r2SCAN+rVV10 predicts that C10H12Cl2CuO6 in C2/c has a mean local plus induced spin moment per Cu atom of 1 Bohr magnetons.
r2SCAN meta-GGA predicts that ScHfAl2 in Cmmm has a mean local plus induced spin moment per Sc atom of 0.54 Bohr magnetons.
r2SCAN meta-GGA gives Na3Ca(BO3)2 in #164 a mean local plus induced spin moment per O atom of 0.17 Bohr magnetons.
r2SCAN+U gives RbFeP2O7 in P21/c a mean local plus induced spin moment per Fe atom of 5 Bohr magnetons.
r2SCAN+U gives Fr2LiMn3F12 in R-3 a mean local plus induced spin moment per Mn atom of 4 Bohr magnetons.
r2SCAN meta-GGA predicts that SrIrSiO6 in P312 has a mean local plus induced spin moment per Ir atom of 3 Bohr magnetons.
r2SCAN+U gives Pb3Fe2(PO4)4 in P21/c a mean local plus induced spin moment per Fe atom of 5 Bohr magnetons.
r2SCAN+U+rVV10 predicts that RbK2VBr6 in R3 has a mean local plus induced spin moment per V atom of 2 Bohr magnetons.
r2SCAN meta-GGA gives DyCo3B2 in #191 a mean local plus induced spin moment per Co atom of 0.42 Bohr magnetons.
r2SCAN+U+rVV10 predicts that Rb3Mo2Cl9 in #194 has a mean local plus induced spin moment per Mo atom of 3 Bohr magnetons.
r2SCAN meta-GGA predicts that Rb4Fe2O5 in #15 has a mean local plus induced spin moment per Fe atom of 4.73 Bohr magnetons.
r2SCAN+U gives Rb2EuMgBi2 in #115 a mean local plus induced spin moment per Eu atom of 6.98 Bohr magnetons.
r2SCAN+U gives Ca2NiMnO6 in #149 a mean local plus induced spin moment per Mn atom of 3 Bohr magnetons.
r2SCAN+U+rVV10 predicts that C14H28CoNa2O20 in P-1 has a mean local plus induced spin moment per Co atom of 3 Bohr magnetons.
r2SCAN+U predicts that MgV(CO3)2 in #148 has a mean local plus induced spin moment per V atom of 3 Bohr magnetons.
r2SCAN meta-GGA predicts that TlNi2S2 in I4/mmm has a mean local plus induced spin moment per Ni atom of 1.28 Bohr magnetons.